r2SCAN meta-GGA run on ZnCd3SSe2Te in Cm, uniaxial [010] strain of +1% finished: volume = 27.8 Å³/atom
DFT (PBEsol) run on L12 Pd3Sn in Pm-3m finished: lattice constant a = 3.975 Å, density = 11.58 g/cm³, mean distance to the nearest neighbour = 2.811 Å, mean distance from Sn to its 12 nearest neighbours = 2.811 Å; vs experimental value: a = 3.978 Å (ordered Cu3Au type)
rev-vdW-DF2 run on Ti6PtPd in Pm-3 finished: volume = 15.8 Å³/atom
DFT-LDA run on PdSb2 in Pnnm (remark: without LO-TO splitting) finished: highest zone-center phonon frequency = 211 cm-1
DFT (PBEsol) run on TaRh in P4/mmm, lattice fixed to that of VRh (remark: without LO-TO splitting) finished: highest zone-center phonon frequency = 283 cm-1
HLE16 run on strontium hafnate (SrHfO3) in R3c, lattice fixed to that of CaHfO3 finished: mean electronic relative permittivity = 4.006, long-wavelength refractive index (mean over directions) = 2.002, birefringence (extraordinary less ordinary index) = -0.004
SG4 run on Pb3Sn3S2Se4 in P-3m1 (remark: without LO-TO splitting) finished: highest zone-center phonon frequency = 226 cm-1
AM05 run on Cs2SrMgBi2 in P-4m2 finished: formation energy = -0.56 eV/atom
HISS run on Ta5Pt2 in I4/mmm finished: theoretical band gap = 0.00 eV
r2SCAN meta-GGA run on NaAg2TlCl6 in R3 finished: mean electron effective mass = 0.58 m_e
SevenNet-0+D3(BJ) (machine-learned potential) run on Al4GeSnO10 in Amm2 finished: formation energy = -2.56 eV/atom
rVV10 run on HfZr4Se10 in P-3m1, uniaxial [11-20] strain of +3% finished: energy relative to the unstrained cell = 6.830 meV/atom, uniaxial stress, positive in tension = 2.754 GPa
SCAN run on KNaCdSnS4 in I-4 finished: volume = 26.5 Å³/atom
HSE03+SOC run on K5AuO2Se in P4/mmm finished: bulk modulus = 26 GPa
PET-MAD-S 1.6 (machine-learned potential) run on K2InScS4 in P-3m1 finished: bulk modulus = 51 GPa
TM run on PbCdS2 in R-3m finished: theoretical smallest direct gap = 1.233 eV
DFT (PBEsol) run on WMoGa in I4mm finished: elastic Debye temperature = 372.9 K
DFT (PBEsol) run on NaYIn2Br6 in R3, +1.8% shear strain between [0001] and [11-20] finished: static dielectric constant = 12.4
AM05+SOC run on TaMoIr10 in C2/m finished: density of states within about 0.4 eV of the Fermi level = 0.694 states/eV per atom
SevenNet-l3i5 (machine-learned potential) run on Hg2Zn3S5 in R3m finished: lowest optical phonon at the zone centre (negative if imaginary) = 24.46 cm⁻¹
r²SCAN+D3(BJ) run on SrCd3S4 in P4/mmm finished: formation energy = -1.19 eV/atom
HSE06 hybrid DFT run on YLuInF7 in Amm2 finished: theoretical smallest direct gap = 5.654 eV
DFT (PBEsol) run on Hf2GeSiO8 in Cmm2 finished: static dielectric constant = 28.4
DFT (PBEsol) run on roquesite (copper indium sulfide), ε_biax = -1% in the (100) plane finished: energy relative to the unstrained cell = 0.979 meV/atom, mean in-plane stress, positive in tension = -0.762 GPa
r2SCAN meta-GGA run on Ti2Rh4Ni2B in I4/mmm finished: lattice constant a = 5.547 Å, lattice constant c = 7.374 Å, density = 9.302 g/cm³, mean distance to the nearest neighbour = 2.136 Å
DFT (PBEsol) run on Cd2Fe3Si in R-3m, ε_biax = +1.6% in the (0001) plane (remark: doubtful) finished: energy relative to the unstrained cell = 5.533 meV/atom
M06-SX run on SiGe in Fmmm, at p = 3 GPa finished: theoretical smallest direct gap = 0.404 eV
r²SCAN+D3(BJ) run on InGaPBi in P3m1, lattice fixed to that of InGaPSb finished: theoretical band gap = 0.00 eV
rVV10 run on FeC4O4 in Ibam (remark: without LO-TO splitting) finished: highest zone-center phonon frequency = 2088 cm-1
DFT (PBEsol) run on Zn2Cd3SSe4 in Imm2, ε_biax = -0.75% in the (001) plane finished: volume = 24.9 Å³/atom
HSE06 hybrid DFT run on Pb4ZnS5 in I4 finished: theoretical smallest direct gap = 1.815 eV
DFT (PBEsol) run on YNiSi2 in R-3m finished: density of states within about 0.2 eV of the Fermi level = 0.323 states/eV per atom, mean Fermi velocity = 6.136 10⁵ m/s, Drude plasma energy (mean over directions) = 4.674 eV, Drude plasma energy (in the basal plane) = 4.848 eV, Drude plasma energy (along c) = 4.306 eV, resistivity times mean free path, ρλ (mean over directions) = 14.66 10⁻¹⁶ Ω m²